Calculated properties

tetragonal Hg2TeSe (space group P-4m2, tetragonal)
functional: PBE+D4
HgTe–HgSe mixing energy (F-43m endmembers as reference): 9.919 meV per atom